{"compound": "molybdenum(VI) dichloride dioxide", "system": "sheet", "method": "HSE12s", "theoretical widest band gap in the vicinity of the Fermi level [eV]": 3.447, "theoretical energy gap between occupied and unoccupied states [eV]": 3.447}
{"compound": "Ra2TeF2(100) surface", "space_group": "I4/mmm, no. 139", "system": "8.9 Å film", "method": "r2SCAN", "IP [eV]": 2.30}
{"compound": "CoFe3Mn3", "space_group": "R3m, no. 160", "method": "MEAM (force field)", "remark": "not the ground state", "lowest optical phonon frequency at Γ (imaginary shown as negative) [cm-1]": 42.15}
{"compound": "Al2MgSe4", "space_group": "I-42m, no. 121", "method": "evGW0@r²SCAN", "theoretical band gap Eg [eV]": 3.96}
{"compound": "CuNi3", "space_group": "P4/mmm, no. 123", "system": "Ag atom occupying a Cu lattice site, 1 in 8", "method": "PBEsol+DMFT", "largest long-lived d-shell local moment in the paramagnetic state [μ_B]": 0.313, "maximum instantaneous local moment of a d shell [μ_B]": 1.032}
{"compound": "zinc tantalate", "space_group": "P42/mnm, no. 136", "system": "Ir atom occupying a Zn lattice site, 1 in 4", "method": "LDA", "remark": "doubtful: it includes the strain energy of another functional's geometry", "substitution energy E_sub [eV]": 3.63}
{"compound": "TbB12", "space_group": "Fm-3m", "method": "LDA+U", "mean density of states in a window of roughly ±0.4 eV centred on EF [states/eV per atom]": 0.280, "maximum local spin moment [μ_B]": 6.064}
{"compound": "RuMnNbTi", "space_group": "F-43m, no. 216", "method": "r²SCAN+rVV10", "mean density of states in a window of roughly ±0.2 eV centred on EF [states/eV per atom]": 0.295, "average band velocity magnitude at EF [10⁵ m/s]": 4.580}
{"compound": "SrB2C2(100) surface", "space_group": "P4/mbm, no. 127", "system": "8.1 Å film", "method": "r²SCAN+D3(BJ)-ATM+SOC", "E_vac − E_CBM [eV]": 3.19}
{"compound": "Mn2Fe5Co", "space_group": "P3m1", "method": "MACE-MPA-0 (machine-learned potential)", "shear modulus (VRH average) [GPa]": 85.02, "VRH Young's modulus [GPa]": 221.0, "second-order elastic constant C11 [GPa]": 338.1, "second-order elastic constant C12 [GPa]": 164.2, "second-order elastic constant C13 [GPa]": 70.66, "second-order elastic constant C33 [GPa]": 369.6}
{"compound": "Sn6PdPt2(10-10) surface", "space_group": "P-3m1, no. 164", "system": "15.7 Å film", "method": "LDA", "remark": "doubtful: it includes the strain energy of another functional's geometry", "surface energy σ [J/m^2]": 0.97}
{"compound": "Cd4S3Se(010) surface", "space_group": "C2/m, no. 12", "system": "5.8 Å film", "method": "PBEsol", "mean density of states in a window of roughly ±0.2 eV centred on EF [states/eV per atom]": 0.349}
{"compound": "InMoO4", "space_group": "Cmmm, no. 65", "method": "HISS", "theoretical band gap Eg [eV]": 2.91}
{"compound": "PdPtNi2Ge2", "space_group": "P4mm", "method": "WC", "mean density of states in a window of roughly ±0.4 eV centred on EF [states/eV per atom]": 0.250}
{"compound": "YRh4Ga6", "space_group": "P-6m2", "system": "Co substituting for Rh (10-fold site), 1 in 12", "method": "optPBE-vdW", "mean density of states in a window of roughly ±0.4 eV centred on EF [states/eV per atom]": 0.410}
{"compound": "Sc3AsSe2", "space_group": "C2/m, no. 12", "method": "PBEsol", "Debye temperature from elastic wave velocities [K]": 388.0}
{"compound": "Y2MgTe4(010) surface", "space_group": "C2/m, no. 12", "system": "10.6 Å film", "method": "HSE06", "E_vac − E_CBM [eV]": 3.66}
{"compound": "V2NbTa3C3", "space_group": "Cm, no. 8", "system": "neutral C vacancy (next to 2 Nb, 3 Ta and 1 V), 27-atom cell", "method": "r2SCAN", "mean density of states in a window of roughly ±0.4 eV centred on EF [states/eV per atom]": 0.501}
{"compound": "AlHf2N MAX phase", "space_group": "P63/mmc, no. 194", "system": "neutral H interstitial, 32-atom cell", "method": "PBEsol", "mean density of states in a window of roughly ±0.4 eV centred on EF [states/eV per atom]": 0.331}
{"compound": "In2Co", "system": "(101) film, about 8 Å thick, with Fe for the outermost Co", "method": "r2SCAN", "net spin moment [μ_B/atom]": 0.55}
{"compound": "MoPt9In2", "space_group": "P4/mmm", "system": "Zn substituting for Pt (site 3 of 4), 1 in 18", "method": "HSE06", "mean density of states in a window of roughly ±0.4 eV centred on EF [states/eV per atom]": 0.403}
{"compound": "AuPt", "space_group": "P4/nmm, no. 129", "method": "r2SCAN", "mean density of states in a window of roughly ±0.2 eV centred on EF [states/eV per atom]": 0.895, "average band velocity magnitude at EF [10⁵ m/s]": 4.099}
{"compound": "fluorite-type In2Au", "system": "Be atom occupying an In lattice site, 1 in 16", "method": "HISS", "remark": "doubtful", "mean density of states in a window of roughly ±0.4 eV centred on EF [states/eV per atom]": 0.248}
{"compound": "Cd2RaP2(100) surface", "space_group": "I4/mmm, no. 139", "system": "8.5 Å film", "method": "PBEsol", "surface energy σ [J/m^2]": 0.79}